Calculated properties

Mn3PtPd2 (space group P4/mmm) by WC (remark: not the ground state) => average DOS within approximately ±0.2 eV of the Fermi level 0.467 states/eV per atom, electron spin polarization in an energy window around E_F -36.47 %, maximum site-projected spin moment 3.791 μ_B
TiMoMn4 (space group F-43m) by TASK => average DOS within approximately ±0.2 eV of the Fermi level 1.408 states/eV per atom
Mn8C (space group Fm-3m) by r2SCAN (remark: doubtful) => average DOS within approximately ±0.2 eV of the Fermi level 0.714 states/eV per atom, electron spin polarization in an energy window around E_F -56.79 %, elastic modulus C11 27.31 GPa, elastic modulus C12 117.7 GPa, elastic modulus C44 89.23 GPa, maximum site-projected spin moment 4.165 μ_B
In3Se (space group R-3m) by PBEsol => average DOS within approximately ±0.2 eV of the Fermi level 0.381 states/eV per atom, average band velocity magnitude at E_F 9.269 10⁵ m/s, total energy with respect to the Imm2 structure -28.10 meV/atom
RuPd3Co2Si3 (space group Amm2) by PBEsol+SOC => average DOS within approximately ±0.2 eV of the Fermi level 0.844 states/eV per atom, maximum site-projected spin moment 0.828 μ_B, largest absolute orbital contribution to an atom's magnetic moment 0.051 μ_B
LaZnAl (space group P6_3mc) by PBEsol (remark: doubtful: the average over energy may be far from the value at the Fermi level itself, and can even change the other way) => average DOS within approximately ±0.2 eV of the Fermi level 0.267 states/eV per atom
TaMoAuAl5 (space group Pmm2), +0.5% (100) biaxial strain by HSE06 => average DOS within approximately ±0.2 eV of the Fermi level 0.227 states/eV per atom, strain-induced change in total energy 0.537 meV/atom, average in-plane stress (tensile positive) 1.038 GPa
ZrTe2 (space group P6_3/mmc) by r²SCAN+D3(BJ) (remark: doubtful: the average over energy may be far from the value at the Fermi level itself, and can even change the other way) => average DOS within approximately ±0.2 eV of the Fermi level 0.269 states/eV per atom
MgSn2HgSe4 (space group P2/m) by HSE06 => average DOS within approximately ±0.2 eV of the Fermi level 0.142 states/eV per atom
VNi7 (space group Fm-3m), +3% biaxial strain in the (001) plane, other dimensions held by PBEsol => average DOS within approximately ±0.2 eV of the Fermi level 1.308 states/eV per atom, electron spin polarization in an energy window around E_F -48.54 %, maximum site-projected spin moment 0.759 μ_B, strain-induced change in total energy 26.11 meV/atom, average in-plane stress (tensile positive) 12.84 GPa
Ru2IrCo3Ni2 (space group Pmmm), -1.5% (001) biaxial strain by OFR2 => average DOS within approximately ±0.2 eV of the Fermi level 1.080 states/eV per atom, electron spin polarization in an energy window around E_F -5.34 %, maximum site-projected spin moment 1.645 μ_B
InAlTe3 (space group Pm-3m) by r2SCAN (remark: doubtful) => average DOS within approximately ±0.2 eV of the Fermi level 0.555 states/eV per atom
Ta4C3P (space group R-3m), cell parameters taken from Zr4C3P by TM => average DOS within approximately ±0.2 eV of the Fermi level 0.439 states/eV per atom
β-CoGa by HSE06 => average DOS within approximately ±0.2 eV of the Fermi level 0.270 states/eV per atom, average band velocity magnitude at E_F 3.713 10⁵ m/s
Ba2Au3Sn4As (space group P-4m2) by HSE06 => average DOS within approximately ±0.2 eV of the Fermi level 0.352 states/eV per atom
MoCu2 (space group I4/mmm) by HSE06 => average DOS within approximately ±0.2 eV of the Fermi level 0.536 states/eV per atom, average band velocity magnitude at E_F 6.143 10⁵ m/s